Calculated properties

AgGaTe2(100) (space group P21/c), t_film = 7.6 Å; DFT-PBEsol; calculated minimum direct band gap 1.532 eV; vs experiment: bulk AgGaTe2 (chalcopyrite, I-42d): band gap = 1.32 eV (direct)
AgPbAsS3 (space group P21/c), (001) surface, 7.3 Å film; HISS+SOC; calculated minimum direct band gap 2.158 eV
BaCuFSe(100) (space group P4/nmm), t_film = 6.2 Å; vdW-DF2; calculated minimum direct band gap 0.933 eV; vs experiment: BaCuFSe (P4/nmm): band gap = 3.0 eV (298 K, bulk sample, undoped)
Cd2MgSe3 (space group P-3m1); DFT-PBEsol (remark: doubtful: the gap is so narrow that the bands may be crossed or inverted); calculated minimum direct band gap 0.730 eV
As3In5NSb(11-20) (space group R3m), t_film = 8.4 Å; DFT-r2SCAN; calculated minimum direct band gap 0.702 eV
ordered In0.25Al0.75P0.5Sb0.5(11-20) (space group P3m1), t_film = 4.2 Å; SCAN+rVV10; calculated minimum direct band gap 2.091 eV
Ga2O7Si2 (space group C2/m); DFT-r2SCAN; calculated minimum direct band gap 4.558 eV
AlBP2 (space group Pmn21); SCAN+rVV10; calculated minimum direct band gap 0.884 eV